Computed values

The etch step *NbF4 + *F → NbF5(g) (the Nb is an adatom, and takes F from the terrace) on Nb(110) with 0.8×10¹⁴ F/cm² on its terrace (1.23 nm² cell) was studied in r2SCAN+rVV10 (remark: other bonds change too), where its Nb-F distance at the transition state (a bond that the reaction forms) equals 2.28 Å, its Nb-F distance at the transition state (a bond that the reaction breaks, shorter of two) equals 3.74 Å, its Nb-F distance at the transition state (a bond that the reaction breaks, longer of two) equals 4.55 Å and its lower bound on the transition state's imaginary frequency equals 25 cm-1.